DFT results

Cu-Al compound CuAl2 (I4/mcm), Mg_Cu center by GGA-PBEsol (remark: not checked against measurements) -> formation energy relative to that of Mg's most stable site (extreme Cu-rich limit, where a native defect costs no energy) 1.99 eV, formation energy relative to that of Mg's most stable site (extreme Al-rich limit, where a native defect costs no energy) 0.65 eV, formation energy relative to that of Mg's most stable site (chemical potentials midway between their two extremes) 1.32 eV